Calculated properties

[r2SCAN] silicon (Fd-3m), ordered alloy with zinc at a site fraction x = 1/16 on the silicon sublattice, F-43m Si15Zn cell, zero net charge, (111)[11-2] shear deformation with all other strains free to relax (remark: on a k-mesh that may miss the band edges): calculated band gap (from the highest filled to the lowest empty level, so zero if the guest adds carriers, at 17.5% shear strain) = 0.00 eV, calculated band gap (from the highest filled to the lowest empty level, so zero if the guest adds carriers, at 21% shear strain) = 0.00 eV, calculated band gap (from the highest filled to the lowest empty level, so zero if the guest adds carriers, at 24.5% shear strain) = 0.00 eV, calculated band gap (from the highest filled to the lowest empty level, so zero if the guest adds carriers, at 28% shear strain) = 0.00 eV, calculated band gap (from the highest filled to the lowest empty level, so zero if the guest adds carriers, at 31.5% shear strain) = 0.00 eV, calculated band gap (from the highest filled to the lowest empty level, so zero if the guest adds carriers, at 35% shear strain) = 0.00 eV